Simulation summary

With PBEsol, we obtain for an In-on-Zn substitution (In_Zn) in triclinic ZnN6 in P1 (sublattice concentration 1/4) (remark: doubtful: the cell isn't fully relaxed) a total magnetic moment per cell of 1 Bohr magnetons and a highest spin magnetic moment among all atomic sites of 0.193 Bohr magnetons.
With r²SCAN, we obtain for tetragonal CuGeP2 in I-42d a volume of 18.6 Å³/atom.
Calculations on the neutral O self-interstitial (O_i) in orthorhombic FeCrCoO4 in Imma (supercell of 28 atoms) with PBEsol+DMFT (remark: not the ground state) yield a largest lasting magnetic moment of any d shell in the paramagnetic regime of 4.765 Bohr magnetons and a largest instantaneous d-electron local moment of 4.788 Bohr magnetons.
With HISS, we obtain for a Si-on-Ga substitution (Si_Ga) (site 1 of 5) in monoclinic Ga9Zn3Sr in C2/m (5.56% Si-doped) a density of states N(E) averaged over approximately E_F ± 0.4 eV of 0.281 states/eV per atom.
With r2SCAN+SOC, we obtain for a neutral Sb-on-Al antisite in Ti10Al3Sb3 in P-62m (32-atom cell) a density of states N(E) averaged over approximately E_F ± 0.4 eV of 0.792 states/eV per atom.
Calculations on orthorhombic MgGe2SnSe4 in Cmmm with PET-OMat-S (machine-learned potential) yield a volume of 23.8 Å³/atom.
Calculations on Br substituting for F in CsReF6 in R-3 (1 in 18) with HSE06 yield a theoretical ε(lowest unoccupied) − ε(highest occupied) of 1.711 eV, a total magnetic moment per cell of 6 Bohr magnetons and a highest spin magnetic moment among all atomic sites of 1.727 Bohr magnetons.
With r²SCAN, we obtain for Co4Cu in R-3m (remark: without LO-TO splitting) a highest Γ-point phonon frequency of 277 cm-1.
With PBEsol, we obtain for a Cl-on-S substitution (Cl_S) in monoclinic Sc6Te3SeS2 in C2/m (25% Cl-doped) a density of states N(E) averaged over approximately E_F ± 0.4 eV of 0.466 states/eV per atom.
With r²SCAN, we obtain for a Se-on-S substitution (Se_S) (site 1 of 2) in monoclinic Al2Cu2S3Te in C2 (sublattice concentration 1/12) an a of 12.12 Å, a lattice constant b of 5.497 Å, a c-axis length of 5.508 Å, a mean dopant–neighbour distance over the 4 closest atoms of 2.414 Å and a volume change per atom of 1.065 %.
Calculations on triclinic Sc3Se2S2 in P-1 with MS1 yield a density of states N(E) averaged over approximately E_F ± 0.4 eV of 0.290 states/eV per atom.
With PBEsol, we obtain for the (010) surface of Hf5Ga in Cmmm (6.5 Å film) a density of states N(E) averaged over approximately E_F ± 0.2 eV of 1.733 states/eV per atom.